Calculated properties

DFT (PBEsol) predicts that a neutral Cu vacancy in Ba2CuBiO6 in I4/mmm (40-atom cell, from the pure elements) (remark: doubtful) has an E<sub>f</sub> of 4.18 eV. r²SCAN+D4 gives a neutral vacant As site (site 2 of 2) in orthorhombic ordered GaAs<sub>0.75</sub>Sb<sub>0.25</sub> in Pmm2, no. 25 (32-atom cell, from the pure elements) (remark: doubtful: it includes the strain energy of another functional's geometry) an E<sub>f</sub> of 3.63 eV. DFT-LDA gives a neutral vacant Cd site (site 1 of 2) in orthorhombic CdO (cadmium oxide) in Pmmn, no. 59 (24-atom cell, Cd-rich) (remark: doubtful: it includes the strain energy of another functional's geometry) an E<sub>f</sub> of 5.41 eV. DFT (PBEsol) gives a neutral vacant O site in tetragonal BaCu<sub>2</sub>O<sub>4</sub> in I4<sub>1</sub>/a, no. 88 (28-atom cell, from the pure elements) an E<sub>f</sub> of 1.58 eV. DFT (r2SCAN) predicts that a neutral vacant W site in cubic WIr<sub>7</sub> in Fm-3m, no. 225 (32-atom cell, Ir-rich) (remark: doubtful) has an E<sub>f</sub> of 0.79 eV. r²SCAN+rVV10 gives a neutral H interstitial in La6Ir2PtNi in R3 (30-atom cell, from the pure elements) an E<sub>f</sub> of -0.77 eV. PET-OMat-S+D3(BJ) (machine-learned potential) gives a neutral vacant Y site in monoclinic Na<sub>2</sub>YScSe<sub>4</sub> in P2/m, no. 10 (32-atom cell, from the pure elements) an E<sub>f</sub> of 8.08 eV. SevenNet-l3i5 (machine-learned potential) gives a neutral vacant Sc site in orthorhombic LaSc<sub>2</sub>BiO<sub>6</sub> in Pmm2, no. 25 (30-atom cell, from the pure elements) an E<sub>f</sub> of 11.48 eV. DFT (r2SCAN) gives neutral Al on the Ni site in L21 HfNi<sub>2</sub>Al (32-atom cell, from the pure elements) an E<sub>f</sub> of 0.90 eV. hybrid DFT (HSE06) predicts that a neutral Al vacancy (site 4 of 7) in Ti4NbAl11 in P4mm (64-atom cell, from the pure elements) (remark: doubtful: it includes the strain energy of another functional's geometry) has an E<sub>f</sub> of 2.60 eV. DFT (PBEsol) gives a neutral F vacancy in Li4HF3 in Pm-3m (32-atom cell, from the pure elements) an E<sub>f</sub> of 6.87 eV. r²SCAN+SOC predicts that a neutral vacant Zn site in tetragonal WPt<sub>6</sub>Zn in P4/mmm, no. 123 (32-atom cell, from the pure elements) has an E<sub>f</sub> of 1.78 eV.